Bi(TeO$_{3}$)F [P2$_{1}$/m]
functional: r²SCAN
F-site V$_{zz}$: 10.1 ×10²¹ V/m²
F quadrupolar asymmetry parameter η$_{Q}$: 0.05

C18H16N2S4 [P21/c]
functional: r2SCAN+rVV10
E$_{form}$: 0.00 eV per atom